Calculations on Lu₂WRu₆Sn₃ (space group Immm, #71) with r2SCAN yield a bulk modulus K of 198 GPa.